DFT results

## monoclinic ordered In₀.₂₅Ga₀.₇₅N (Pm)
PET-OMAD-S (machine-learned potential) results
energy of formation: -0.42 eV/atom

## TaAsO (P21/c)
LDA results
remark: doubtful: it includes the strain energy of another functional's geometry
energy of formation: -1.44 eV/atom

## monoclinic AgCu₂SbTe₄ (C2/m)
r2SCAN results
energy of formation: -0.01 eV/atom

## monoclinic AlScPAs (Cc)
r2SCAN results
energy of formation: -0.86 eV/atom

## trigonal Hg₃Mg₃Se₅Te (P3m1)
r2SCAN results
energy of formation: -0.81 eV/atom

## tetragonal ordered Ba₀.₅Ca₀.₅Y₂ (P4/mmm)
HSE06 results
energy of formation: 0.16 eV/atom

## Hf2GeAs3 (P-4m2)
LDA results
remark: doubtful: it includes the strain energy of another functional's geometry
energy of formation: -0.79 eV/atom

## monoclinic AlGaInP₃ (Cm)
PBEsol results
energy of formation: -0.39 eV/atom

## orthorhombic GaSc₂YN₄ (Pmm2)
r2SCAN results
energy of formation: -1.44 eV/atom

## monoclinic In₂BaTeSe₃ (C2)
rev-vdW-DF2 results
remark: doubtful: it includes the strain energy of another functional's geometry
energy of formation: -0.92 eV/atom

## tetragonal SnZn₂Sc₃ (P4/mmm)
vdW-DF2 results
remark: doubtful: it includes the strain energy of another functional's geometry
energy of formation: -0.35 eV/atom

## CsRbHgTe (F-43m)
HSE06 results
energy of formation: -0.83 eV/atom

## Ge3S2Se3Te (P3m1)
LDA results
energy of formation: -0.20 eV/atom

## monoclinic NiRuSi₂ (Cm)
PBEsol results
energy of formation: -0.61 eV/atom

## tetragonal SnMg₃S₄ (P4/mmm)
PET-OMAD-S (machine-learned potential) results
energy of formation: -1.17 eV/atom

## LuAg2GaS4 (I-4)
SCAN results
remark: doubtful: it includes the strain energy of another functional's geometry
energy of formation: -0.95 eV/atom